First-principles data

[PBE0] monoclinic HfO2 (P2_1/c, #14), Sn_{Hf}-F_{i} (remark: Sn_Hf–F_i(+1) can rearrange into a lower defect; Sn_Hf–F_i(+1) is lower with its parts further apart; Sn_Hf–F_i can rearrange into a lower defect; F_i(+1) can rearrange into a lower defect; F_i can rearrange into a lower defect): Eb (energy released on pairing) for Sn_{Hf}^0 + F_{i}^+ → (Sn_{Hf}–F_{i})^+ = 0.05 eV